{"compound": "alpha-Ta3Ge", "method": "DFT-r2SCAN", "formation energy [eV/atom]": -0.31}
{"compound": "Cu11As3", "space_group": "Amm2", "method": "DFT-r2SCAN", "formation energy [eV/atom]": 0.05}
{"compound": "Fe10O9F11", "space_group": "Pm", "method": "r2SCAN+U", "formation energy [eV/atom]": -2.13}
{"compound": "silicon monophosphide", "space_group": "R3m", "measured": "SiP (Cmc21): formation enthalpy = -0.321 eV/atom (298 K, relative to white phosphorus)", "method": "r2SCAN+rVV10", "formation energy [eV/atom]": -0.17}
{"compound": "SnSbF6", "space_group": "Fm-3m", "method": "DFT-r2SCAN", "formation energy [eV/atom]": -2.34}
{"compound": "RbHgPd2F8", "space_group": "P-1", "method": "DFT-r2SCAN", "formation energy [eV/atom]": -1.73}
{"compound": "ScCuZnAl", "space_group": "F-43m", "method": "DFT-r2SCAN", "formation energy [eV/atom]": -0.41}
{"compound": "ZrTiAs2", "space_group": "P-3m1", "method": "DFT-r2SCAN", "formation energy [eV/atom]": -1.18}
{"compound": "BiPaSi2O8", "space_group": "I-4m2", "method": "DFT-r2SCAN", "formation energy [eV/atom]": -2.90}
{"compound": "MnIBr", "space_group": "P21/c", "method": "r2SCAN+U+rVV10", "formation energy [eV/atom]": -1.04}
{"compound": "Ag8SnTe6", "space_group": "Pmn2_1", "method": "r2SCAN+rVV10", "formation energy [eV/atom]": -0.07}
{"compound": "BaAgBi2", "space_group": "P4/nmm", "method": "r2SCAN+rVV10", "formation energy [eV/atom]": -0.53}
{"compound": "Na2VF6", "space_group": "C2/m", "method": "r2SCAN+U", "formation energy [eV/atom]": -3.08}
{"compound": "CaLaMnTiO6", "space_group": "Pc", "method": "r2SCAN+U", "formation energy [eV/atom]": -3.21}
{"compound": "IrV5Te12", "space_group": "Cm", "method": "r2SCAN+rVV10", "formation energy [eV/atom]": -0.41}
{"compound": "BaSr2LaIr", "space_group": "P4/mmm", "method": "DFT-r2SCAN", "formation energy [eV/atom]": -0.24}
{"compound": "Y2TiPd9", "space_group": "P4/mmm", "method": "DFT-r2SCAN", "formation energy [eV/atom]": -0.81}
{"compound": "CuTe2", "space_group": "P-3m1", "method": "r2SCAN+rVV10", "formation energy [eV/atom]": -0.01}
{"compound": "K4Er3InO8", "space_group": "R-3m", "method": "DFT-r2SCAN", "formation energy [eV/atom]": -2.75}
{"compound": "CuMnTe3", "space_group": "P-1", "method": "DFT-r2SCAN", "formation energy [eV/atom]": -0.18}
{"compound": "Fr2Pu2O7", "space_group": "C2/m", "method": "r2SCAN+U", "formation energy [eV/atom]": -2.52}
{"compound": "Ni14AlP", "space_group": "P4/mmm", "method": "DFT-r2SCAN", "formation energy [eV/atom]": -0.14}
{"compound": "TaFeCoIn", "space_group": "F-43m", "method": "DFT-r2SCAN", "formation energy [eV/atom]": -0.04}
{"compound": "Ba2CuSi3", "space_group": "Fmmm", "method": "DFT-r2SCAN", "formation energy [eV/atom]": -0.50}
{"compound": "CaMg8Rh4", "space_group": "I4/mmm", "method": "DFT-r2SCAN", "formation energy [eV/atom]": -0.36}
{"compound": "FeNi4Rh4", "space_group": "I4/mmm", "method": "DFT-r2SCAN", "formation energy [eV/atom]": -0.01}
{"compound": "Y6PoO12", "space_group": "R-3", "method": "DFT-r2SCAN", "formation energy [eV/atom]": -3.29}
{"compound": "SrPuO4", "space_group": "C2/m", "method": "DFT-r2SCAN", "formation energy [eV/atom]": -2.95}
{"compound": "CsK3Ag2P2", "space_group": "Pm", "method": "r2SCAN+rVV10", "formation energy [eV/atom]": -0.42}
{"compound": "YAg2Zn10", "space_group": "Fmmm", "method": "DFT-r2SCAN", "formation energy [eV/atom]": -0.16}
{"compound": "Sc3OsC4", "space_group": "Immm", "method": "DFT-r2SCAN", "formation energy [eV/atom]": -0.55}
{"compound": "Ni4Pt4Cu", "space_group": "I4/mmm", "method": "DFT-r2SCAN", "formation energy [eV/atom]": -0.06}